Simulation summary

Crystal, System, Method, Mayer bond order for the additional inter-reactant Br-Al bond, Overall charge on the first reactant's atoms by Hirshfeld (stockholder) partitioning [e]
the product complex of the gas-phase ligand exchange BHBr2 + AlH3 → BH2Br + AlH2Br, singlet, ωB97X-D3(BJ), 0.79, -0.18